| Compound | Symmetry | System | Theory | HSE06 hole conductivity mass m*_cond [m_0] |
|---|---|---|---|---|
| LuHSe | P63/mmc | carriers: holes | a thermal average over PBEsol's bands (fitted to HSE06's) | 0.246 |
| BN | F-43m | carriers: holes | a thermal average over PBEsol's bands (fitted to HSE06's, with spin-orbit coupling) | 0.776 |
| CsRbAu2 | Fm-3m | carriers: holes | a thermal average over PBEsol's bands (fitted to HSE06's, with spin-orbit coupling) | 0.177 |
| SrZn2P2 | P-3m1 | carriers: both | a thermal average over PBEsol's bands (fitted to HSE06's, with spin-orbit coupling) | 0.419 |
| LiH | Fm-3m | - | a thermal average over PBEsol's bands (fitted to HSE06's) | 0.498 |
| zinc-blende GaP | - | carriers: holes | a thermal average over PBEsol's bands (fitted to HSE06's, with spin-orbit coupling) | 0.494 |
| K2HgO2 | I4/mmm | carriers: holes | a thermal average over PBEsol's bands (fitted to HSE06's, with spin-orbit coupling) | 4.150 |
| BeICl | P42/nmc | carriers: holes | a thermal average over PBEsol's bands (fitted to HSE06's, with spin-orbit coupling) | 1.029 |